First-principles data

1. ScZrTaO6 (P42nm), neutral vacancy on the tantalum sublattice, cell size N_atoms = 36: CAM-B3LYP calculated occupied-unoccupied gap 4.773 eV, net magnetic moment of the simulation cell (spin only) 5 Bohr magnetons, maximum local spin moment 1.206 Bohr magnetons
2. Pb2SeTe (Pmmn), neutral native lead interstitial, cell size N_atoms = 32: vdW-DF3-opt1 calculated occupied-unoccupied gap 0.000 eV
3. Ba2Ta2O7 (Cmcm), potassium-for-barium substitution (12-fold site), on 1 of 8 sublattice sites: HSE06 calculated occupied-unoccupied gap 0.000 eV
4. PbCd3S3Se (Cm), neutral Pb vacancy (next to 2 S and 2 Se), 32-atom cell: MGGAC calculated occupied-unoccupied gap 0.000 eV